## CuSiO3 [Pmma]
vdW-DF-cx+U results
remark: not the ground state
highest spin magnetic moment among all atomic sites: 0.723 μB

## NiIn2 [Fddd], (010) surface, 11.7 Å film
GGA-PBEsol results
WF: 4.1 eV

## RhPS [P213]
mBJ results
onset energy of strong light absorption (abs. coeff. 10/μm): 2.304 eV
R at 589 nm: 43.30 %
589 nm refractive index: 4.849
extinction coefficient at 589 nm: 0.024
193 nm refractive index: 2.015
extinction coefficient at 193 nm: 2.280

## ZrAg3KSe4 [P-43m]
r²SCAN results
a-axis length: 6.489 angstrom

## Nb2La2O5S2 [I4/mmm], V_Nb (q = 0), 33-atom cell, from the pure elements
GGA-PBEsol results
ΔE_f: 1.5 eV

## VSi2O6 [C2/c]
HSE12s results
calculated energy band gap: 3.4 eV

## Ca3MnGa3Ge2 [P-62m], (10-10) surface, 12.0 Å film
HISS results
net magnetic moment μ: 0.5 μB per atom

## (010) GaIn3NAs3 surface [Cm], 4.0 Å film
HSE results
calculated energy band gap: 2.4 eV

## NbHf4S10 [C2/m], freestanding sheet, 2 layers
rVV10 results
cleavage energy E_cl: 0.4 J m-2

## (11-20) VMnKF6 surface [P312], 5.5 Å film
r²SCAN results
EA: 2.9 eV

## ordered In0.5Al0.5N [Cm], B_Al (site 2 of 3), 1 in 8
DD-r²SCANH results
calculated max. energy gap near E_F: 2.735 eV
calculated HOMO-LUMO energy gap ΔE_HL: 2.735 eV
measured: In0.5Al0.5N (alloy, wurtzite, P63mc): optical gap 2.56 eV (film, sputtered on sapphire, degenerate n-type 10^20-10^21 cm-3, Burstein-Moss shifted)

## ZnCrZr2 [P4/mmm]
GGA-PBEsol results
bulk modulus B: 128 GPa

## Pd3PtLa4 [Pmm2]
LDA (VWN) results
density of states N(E) averaged over approximately E_F ± 0.4 eV: 0.769 states/eV per atom

## ordered In0.125Ga0.875Sb [Pmm2], V_Sb (q = 0) (site 6 of 6), 32-atom cell
HSE results
calculated HOMO-LUMO energy gap ΔE_HL: 0.000 eV

## (100) NiPdCo2 surface [I-4m2], 7.3 Å film
r²SCAN results
density of states N(E) averaged over approximately E_F ± 0.2 eV: 0.875 states/eV per atom
spin polarization around the Fermi energy: -71.76 %
highest spin magnetic moment among all atomic sites: 2.172 μB

## (010) GaZnNO surface [Pmc21], 16.7 Å film
HLE17 results
ionization energy: 6.7 eV